r2SCAN+rVV10 gives a freestanding (-101)-oriented monoclinic ZrO2 (P21/c) thin film with a thickness of 8 cation layers (1×2 cell, bare) (remark: not checked against measurements) a CN_eff (cation layer 1 from the surface, two-face average) of 4.8, a CN_eff (cation layer 2 from the surface, two-face average) of 6.8, a CN_eff (cation layer 3 from the surface, two-face average) of 6.9 and a CN_eff (cation layer 4 from the surface, two-face average) of 6.8. r2SCAN+rVV10 predicts that a polar o-phase (Pca21) Hf0.5Zr0.5O2 (001) film with 7 layers of metal ions and vacuum on both sides (polar axis c, Hf and Zr in alternate planes, bare, faces named by its polarization as cut) (remark: not checked against measurements; the film left that phase as it relaxed, and what it became depends on the search) has a layer-resolved ECoN, cation layer 1 from the positive (P+) polar surface of 4.8, a layer-resolved ECoN, cation layer 2 from the positive (P+) polar surface of 5.7, a layer-resolved ECoN, cation layer 3 from the positive (P+) polar surface of 5.9, a layer-resolved ECoN, cation layer 4 from the positive (P+) polar surface of 6.4, a layer-resolved ECoN, cation layer 5 from the positive (P+) polar surface of 6.5 and a layer-resolved ECoN, cation layer 6 from the positive (P+) polar surface of 6.2. r2SCAN+rVV10 predicts that a free-standing (001) film of 12 cation layers cut from polar orthorhombic (Pca21) HfO2 (polar axis c, 1×2 cell, with 1 × (O²⁻ added on the positive face and O²⁻ taken off on the negative face) per 52 Å² cell) (remark: not checked against measurements) has a layer-resolved ECoN, cation layer 1 from the positive (P+) polar surface of 4.8, a layer-resolved ECoN, cation layer 2 from the positive (P+) polar surface of 6.6, a layer-resolved ECoN, cation layer 3 from the positive (P+) polar surface of 6.9, a layer-resolved ECoN, cation layer 4 from the positive (P+) polar surface of 6.8, a layer-resolved ECoN, cation layer 5 from the positive (P+) polar surface of 6.8 and a layer-resolved ECoN, cation layer 6 from the positive (P+) polar surface of 6.8.